* ordered Hf0.125Zr0.375Ti0.5N in R3m, #160: r²SCAN+D3(BJ)-ATM+SOC average DOS within approximately ±0.4 eV of the Fermi level 0.375 states/eV per atom
* ordered Cd0.375Zn0.625S0.625Se0.375 in Cm, #8, substitutional bromine impurity at the selenium site (BrSe) (next to 2 Cd and 2 Zn), 1 in 6: HSE energy of substitution 1.55 eV
* ordered AlP0.125As0.625Sb0.25 in Cm, #8, neutral missing aluminum atom (VAl) (site 1 of 8), 32-atom cell: GGA-PBEsol (remark: doubtful) net spin magnetisation per cell 0.255 Bohr magnetons, maximum spin magnetic moment on a single atom 0.029 Bohr magnetons
* MgScCu2 in Fm-3m, #225, (110) face, 6.7 Å film: GGA-PBEsol specific surface energy 1.36 J/m2
* ordered La2Ni2GeAs0.5P0.5 in Imm2, #44: SevenNet-0 (machine-learned potential) average volume per atom 20.7 A^3/atom
* ScCoNiGe2 in I-4m2, #119, (100) face, 3.8 Å film: HSE calculated band gap 0.00 eV
* Mg2HfSnO6 in R3, #146, neutral missing hafnium atom (VHf), 40-atom cell: optB88-vdW net spin magnetisation per cell 4 Bohr magnetons, maximum spin magnetic moment on a single atom 0.559 Bohr magnetons
* CoCuAl in P3m1, #156: r²SCAN lattice constant a 2.641 Å, c lattice constant 6.084 Å